Calculated properties

Ni dopant on the interfacial Co site of the CoSi2(001)/Si(001) contact, sevenfold interface structure, 1.69×10¹⁴ per cm²; HSE06 hybrid DFT (remark: the contact is strongly strained; an idealized interface; the same calculation in r2SCAN failed its lab check); E(solute at interface) − E(solute in bulk CoSi2): -0.26 eV